Simulation summary

| Compound | Space group | System | Functional | Result |
|---|---|---|---|---|
| In2CS | R3m | (11-20) surface, 5.8 Å film | DFT (PBE) | calculated minimum direct band gap 0.416 eV |
| orthorhombic CoAuSi2 (0 1 0) | No. 31 | 5.5 Å thin film | DFT (PBE) | calculated band gap 0.00 eV |